With r²SCAN, we obtain for Zn4Hg2S5Se (P3m1) an electron effective mass of 0.10 electron masses.
With GGA-PBEsol, we obtain for monoclinic ordered Cs₀.₅Rb₀.₅Ag₃Te₂ (C2/m, no. 12) an electron effective mass of 0.66 electron masses.
Calculations on monoclinic C₁₀H₄N₂S₂ (P2₁/c, no. 14) (under biaxial strain of +2% in the (010) plane) with r2SCAN+D3(BJ) yield an electron effective mass of 2.48 electron masses.
With LDA, we obtain for Li3N (P6/mmm) (+2.4% biaxial strain in the (0001) plane) (remark: doubtful) an electron effective mass of 0.32 electron masses.
With GGA-PBEsol, we obtain for rhombohedral CrCsTe₂ (R3m, no. 160) (under biaxial strain of +1% in the (0001) plane) an electron effective mass of 0.33 electron masses.
With GGA-PBEsol, we obtain for Zn2Al2SiGeO8F2 (C2) an electron effective mass of 0.37 electron masses.
With GGA-PBEsol, we obtain for cubic CO₂ (carbon dioxide) (Pa3̄, no. 205) (at 2 GPa) an electron effective mass of 0.75 electron masses.
With GGA-PBEsol, we obtain for monoclinic SnZrCa₂S₆ (P2₁/c, no. 14) (under biaxial strain of +1.6% in the (001) plane) an electron effective mass of 0.45 electron masses.